crystal	symmetry	functional	remark	result
cerium gadolinium aluminum oxide (CeGdAl2O6)	Pmc21, orthorhombic	DFT-PBE	-	mass density 6.85 g/cm^3; formation energy with respect to competing phases 17 meV/atom; atomization energy per atom 6.57 eV/atom; total DOS at the Fermi energy 0.71 per eV per atom
rock-salt NaCl	Fm-3m, cubic	hybrid DFT (HSE06)	-	magnetization M 0.0 μ_B/atom
ClPaSe2	P21/m, monoclinic	r2SCAN with spin-orbit coupling	-	bandgap computed using r2SCAN with SOC 0.34 eV
ferrous chromate (FeCrO4)	I-4m2, tetragonal	r2SCAN+U	the magnetic order is undecided	max. atomic moment 3.37 μ_B; magnetisation μ_0M 0.33 T; min(E_non-FM) − E_FM 0.0 meV per magnetic atom
LiSbS2	C2/c	G0W0 with spin-orbit coupling	-	calculated VBM–CBM gap 0.9 eV
calcium yttrium beryllium silicide (CaY2Be3Si3)	P-62m, hexagonal	DFT (r2SCAN)	-	magnetization M 0.0 μ_B/atom
HfCo5 intermetallic	P6/mmm, hexagonal	DFT (r2SCAN)	-	mass density 10.26 g/cm^3; atomization energy per atom 5.08 eV/atom; total DOS at the Fermi energy 1.049 per eV per atom
AgGeInS4	I-4, tetragonal	r2SCANh	-	calculated smallest valence-to-conduction band separation at the same k-point 2.65 eV; mass density 4.28 g/cm^3; formation energy with respect to competing phases 1 meV/atom
lithium magnesium zinc nitride (Li3Mg2ZnN3)	I-4m2, tetragonal	DFT (r2SCAN)	-	mass density 3.28 g/cm^3; formation energy with respect to competing phases 1 meV/atom; atomization energy per atom 3.31 eV/atom
cobalt ruthenium chloride (CoRuCl6)	C2, monoclinic	r2SCAN+U	-	mass density 3.14 g/cm^3; formation energy with respect to competing phases 5 meV/atom
BCsO6Si2	P1, triclinic	DFT (r2SCAN)	-	magnetization M 0.0 μ_B/atom
lithium magnesium boride (LiMgB)	P63/mmc, hexagonal	DFT (r2SCAN)	-	bulk modulus B_0 45 GPa